Q: What does r2SCAN+U give for rhombohedral Mn2NiTeO6 (R3, no. 146)?
A: The D_calc is 5.74 g cm⁻³.

Q: What does r2SCAN+rVV10 give for monoclinic InEuBS3 (C2/m, no. 12) (remark: the magnetic order is undecided)?
A: The net magnetic moment μ is 1.17 μB per atom.

Q: What does r2SCAN+rVV10 give for tetragonal SnCs2Br2Cl4 (I4/mmm, no. 139)?
A: The D_calc is 3.98 g cm⁻³, the energy above the lowest-energy combination of other phases is 4 meV atom⁻¹ and the crystal binding energy relative to isolated atoms is 3.21 eV atom⁻¹.

Q: What does r2SCAN+rVV10 give for CsCl-type NH4Cl (P-43m, no. 215)?
A: The volume is 9.1 Å^3/atom.